DFT results

The (11-20) surface of ordered Ga<sub>0.5</sub>Al<sub>0.5</sub>Bi (R3m, No. 160) (11.2 Å slab) was studied in hybrid DFT (HSE06), where its calculated minimum vertical band gap equals 0.556 eV. V<sub>Cu</sub><sup>×</sup> in AuCu<sub>4</sub>In (F-43m, No. 216) (24-atom host supercell) was studied in optB86b-vdW, where its density of states within about 0.4 eV of the Fermi energy equals 0.331 states/eV per atom. Within DFT (r2SCAN), Mg<sub>In</sub> in Hf<sub>2</sub>Pd<sub>3</sub>In (P-3m1, No. 164) (substituted fraction x = 1/6) is found to have a density of states within about 0.4 eV of the Fermi energy of 0.580 states/eV per atom. Within r2SCAN+SOC, Al<sub>Si</sub> in PtSi<sub>2</sub> (Pnnm, No. 58) (substituted fraction x = 1/16) (remark: doubtful: it includes the strain energy of another functional's geometry) is found to have a substitution energy of 0.01 eV. Within DFT (r2SCAN), the (100) surface of Nb<sub>5</sub>Au (Cmmm, No. 65) (6.9 Å slab) is found to have an average nearest-neighbor distance ⟨d<sub>NN</sub>⟩ of 2.762 Å, a film thickness (nucleus to nucleus) of 4.715 Å and a shortest interatomic distance d<sub>min</sub> of 2.734 Å. Within r2SCAN+SOC, the (0001) surface of Pd<sub>2</sub>Sn<sub>3</sub> (P6<sub>3</sub>/mmc, No. 194) (13.0 Å slab) is found to have a workfunction of 4.05 eV. Within hybrid DFT (HSE06), Mg<sub>Bi</sub> in PtPdAuBi (F-43m, No. 216) (substituted fraction x = 1/8) is found to have a substitution energy of -1.22 eV. Within r2SCAN+D3(BJ)-ATM, the (11-20) surface of LaZrSbO<sub>6</sub> (P312, No. 149) (5.4 Å slab) is found to have a surface energy per unit area of 1.30 J m-2. The (100) surface of Fe2Pt2Ni3 (C2/m) (8.1 Å film) was studied in BEEF-vdW, where its density of states within about 0.2 eV of the Fermi energy equals 1.014 states/eV per atom, its spin polarization near the Fermi level equals -62.47 % and its highest spin magnetic moment among all atomic sites equals 3.028 μ_B. Within MVS, the (001) surface of Nb<sub>2</sub>Sn (I4/mmm, No. 139) (18.1 Å slab) is found to have a calculated E<sub>gap</sub> of 0.00 eV. Within PET-MAD-S 1.6 (machine-learned potential), LaNb<sub>2</sub>Al<sub>4</sub> (I4/mmm, No. 139) is found to have a bulk elastic modulus of 96 GPa. Within DFT-PBEsol, W<sub>2</sub>Mo<sub>8</sub>AlNi (P-1, No. 2) is found to have a polycrystalline longitudinal elastic wave velocity v<sub>l</sub> of 5.924 km s⁻¹, an aggregate shear-wave velocity V<sub>S</sub> of 3.036 km s⁻¹ and a θ<sub>D</sub> from elastic constants of 410.7 K. Within PET-MAD-S 1.6 (machine-learned potential), the (100) surface of Cs<sub>2</sub>PbCl<sub>2</sub>At<sub>2</sub> (I4/mmm, No. 139) (8.5 Å slab) is found to have a surface energy per unit area of 0.16 J m-2. Within PBEsol+D3(BJ), Au<sub>Hg</sub> (site 3 of 3) in Hg<sub>3</sub>Zn<sub>3</sub>SeTe<sub>5</sub> (Pm, No. 6) (substituted fraction x = 1/6) (remark: doubtful) is found to have a total spin moment per cell of 0.491 μ_B and a highest spin magnetic moment among all atomic sites of 0.085 μ_B. Within r2SCAN+SOC, the (110) surface of Ru2GeSi (Fm-3m) (6.3 Å film) is found to have a density of states within about 0.2 eV of the Fermi energy of 0.522 states/eV per atom. Within hybrid DFT (HSE06), Co<sub>Si</sub> in stannite Cu<sub>2</sub>ZnSiTe<sub>4</sub> (I-42m, No. 121) (substituted fraction x = 1/4) (remark: doubtful: the moment doesn't fit the electron count, so bands are partly filled on this k-mesh) is found to have a calculated maximum bandgap in the neighbourhood of the Fermi energy of 0.620 eV, a calculated HOMO-LUMO gap of 0.000 eV, a total spin moment per cell of 2.5 μ_B and a highest spin magnetic moment among all atomic sites of 2.358 μ_B. When undoped Cu2ZnSiTe4 (stannite, I-42m) is measured, the band gap is 1.47 eV (300 K, direct).